compound	system	theory	remark	dTS(Si–H) of the bond formed in the reaction [Å]	dTS(H–O) of the bond formed in the reaction [Å]	interatomic H–H distance at the TS for a bond that breaks [Å]	dTS(Si–O) of the bond cleaved in the reaction [Å]	lower limit of the transition-state imaginary frequency [1/cm]	ΔZPE‡ relative to the separated reactants [eV]
amorphous SiO2 with 4.1×10¹⁴ OH/cm²	reaction C10H23Si* + H2 → C10H24Si + H* at a full inhibitor layer of (dimethylamino)dimethyl(octyl)silane (bound by SiMe2(nOct)(NMe2) + H* → SiC10H23* + C2H7N; 2.8 per nm²), supercell area of 1.45 nm²	r²SCAN+rVV10	crowded by its periodic images; one patch of a glass that a learned potential made; the reference surface relaxed to a lower form; the slab has a lower form	1.74	1.22	0.98	2.13	1069	0.10